Compound & Symmetry & Functional & Absorption cross section per unit volume of a small sphere in water from 400 to 700 nm [μm²/μm³] & Absorption cross section per unit volume of a small sphere in water from 700 to 1350 nm [μm²/μm³] \\
\hline
Pt$_{12}$Ga$_3$Ge & P4/mmm, no. 123 & r²SCAN & 8.1 & 2.3 \\
Mg5Bi & Cmmm & r²SCAN & 11 & 2.7 \\
Fe$_2$Pt & Fd$\bar{3}$m, no. 227 & r²SCAN & 11 & 5.4 \\
Y4Ga2Sn5 & P2/m & r²SCAN & 14 & 3.9 \\
BaNiAl$_9$ & P6$_3$/mmc, no. 194 & r²SCAN & 8.4 & 2.9 \\
MgZrCuAg & F$\bar{4}$3m, no. 216 & r²SCAN & 23 & 6.9 \\
Th$_2$Ge & I4/mcm, no. 140 & r²SCAN & 12 & 3.6 \\
Sc5RhPt4 & P4/mmm & r²SCAN & 31 & 5.3 \\
Mn4AlSiC2 & P-6m2 & r²SCAN & 12 & 3.8 \\
MgRu2Ge & Cmcm & r²SCAN & 19 & 4.2 \\
SrScSi$_4$ & Pbam, no. 55 & r²SCAN & 20 & 5.4 \\
anti-CdI2-type Ti2O & P-3m1 & r²SCAN & 16 & 4.9 \\
Sr$_3$Rh$_3$P & C2/m, no. 12 & r²SCAN & 17 & 6.4 \\
Sc$_2$Au$_4$ZnIn & R$\bar{3}$m, no. 166 & r²SCAN & 24 & 4.0 \\
tetragonal HgO & - & r²SCAN & 11 & 2.4 \\
ScIrPdGa & F$\bar{4}$3m, no. 216 & r²SCAN & 19 & 7.3 \\